Computed values

DFT (r2SCAN) gives Mg5Au6In in Immm a σ_abs/V for a small spherical nanoparticle in water at λ = 400–700 nm of 7.8 μm²/μm³ and a σ_abs/V for a small spherical nanoparticle in water at λ = 700–1350 nm of 2.2 μm²/μm³.